Simulation summary

Within GGA-PBE, BaNiCrF$_{7}$ (Imma, orthorhombic) is found to have a largest atomic magnetic moment of 2.35 μ_B, a volume magnetization μ$_{0M}$ of 0.08 T and a magnetic energy difference ΔE = E$_{other}$ − E$_{FM}$ (lowest-energy other order) of -18 meV per magnetic atom.

Ba2Cu2O5 (Pbam) was studied in r²SCAN (remark: the magnetic order is undecided), where its largest atomic magnetic moment equals 0.12 μ_B, its volume magnetization μ$_{0M}$ equals 0.03 T, its unsigned degree of spin polarisation at E$_{F}$ equals 59 % and its magnetic energy difference ΔE = E$_{other}$ − E$_{FM}$ (lowest-energy other order) equals 4 meV per magnetic atom.

Within r²SCAN, Rb$_{2}$FeF$_{4}$ (I4/mmm, tetragonal) is found to have a largest atomic magnetic moment of 3.39 μ_B, a volume magnetization μ$_{0M}$ of 0.00 T and a magnetic energy difference ΔE = E$_{other}$ − E$_{FM}$ (lowest-energy other order) of -42 meV per magnetic atom.

Li$_{2}$CrMoO$_{4}$ (R$\bar{3}$m, rhombohedral) was studied in r²SCAN+U, where its largest atomic magnetic moment equals 2.44 μ_B, its volume magnetization μ$_{0M}$ equals 0.00 T and its magnetic energy difference ΔE = E$_{other}$ − E$_{FM}$ (lowest-energy other order) equals -208 meV per magnetic atom.

UPd2Pb (Fm-3m) was studied in GGA-PBE, where its largest atomic magnetic moment equals 2.08 μ_B, its volume magnetization μ$_{0M}$ equals 0.00 T, its unsigned degree of spin polarisation at E$_{F}$ equals 0.0 % and its magnetic energy difference ΔE = E$_{other}$ − E$_{FM}$ (lowest-energy other order) equals -63 meV per magnetic atom.

Within r²SCAN+U, LiNi$_{2}$MnO$_{4}$ (P2/c, monoclinic) is found to have a largest atomic magnetic moment of 3.44 μ_B, a volume magnetization μ$_{0M}$ of 0.00 T and a magnetic energy difference ΔE = E$_{other}$ − E$_{FM}$ (lowest-energy other order) of -15 meV per magnetic atom.

Mn$_{2}$ThO$_{6}$ (P$\bar{3}$1m, trigonal) was studied in r²SCAN+U, where its largest atomic magnetic moment equals 2.58 μ_B, its volume magnetization μ$_{0M}$ equals 0.00 T and its magnetic energy difference ΔE = E$_{other}$ − E$_{FM}$ (lowest-energy other order) equals -7 meV per magnetic atom.

Tl$_{2}$Mn$_{3}$Se$_{6}$ (C2/m, monoclinic) was studied in r²SCAN, where its largest atomic magnetic moment equals 3.82 μ_B, its volume magnetization μ$_{0M}$ equals 0.47 T, its unsigned degree of spin polarisation at E$_{F}$ equals 92 % and its magnetic energy difference ΔE = E$_{other}$ − E$_{FM}$ (lowest-energy other order) equals 71 meV per magnetic atom.

Within r²SCAN, Sc$_{2}$FeRh$_{5}$B$_{2}$ (P4/mbm, tetragonal) is found to have a largest atomic magnetic moment of 3.47 μ_B, a volume magnetization μ$_{0M}$ of 0.42 T, an unsigned degree of spin polarisation at E$_{F}$ of 8 % and a magnetic energy difference ΔE = E$_{other}$ − E$_{FM}$ (lowest-energy other order) of 47 meV per magnetic atom. Measurements on it find a saturation moment per atom of 0.33 μB (ordered Ti3Co5B2 type, maximum measured value).

Within r²SCAN, Gd$_{2}$Pt$_{2}$BiSb (P$\bar{4}$m2, tetragonal) is found to have a largest atomic magnetic moment of 7.05 μ_B, a volume magnetization μ$_{0M}$ of 0.00 T, an unsigned degree of spin polarisation at E$_{F}$ of 0.0 % and a magnetic energy difference ΔE = E$_{other}$ − E$_{FM}$ (lowest-energy other order) of -4 meV per magnetic atom.

Within r²SCAN, Ba$_{3}$Mn$_{2}$O$_{8}$ (barium hypomanganate) (R$\bar{3}$m, rhombohedral) is found to have a largest atomic magnetic moment of 1.44 μ_B, a volume magnetization μ$_{0M}$ of 0.00 T and a magnetic energy difference ΔE = E$_{other}$ − E$_{FM}$ (lowest-energy other order) of -3 meV per magnetic atom.

Fe3Sb4O6F6 (R3m) was studied in r²SCAN+U, where its largest atomic magnetic moment equals 3.48 μ_B, its volume magnetization μ$_{0M}$ equals 0.00 T and its magnetic energy difference ΔE = E$_{other}$ − E$_{FM}$ (lowest-energy other order) equals -29 meV per magnetic atom.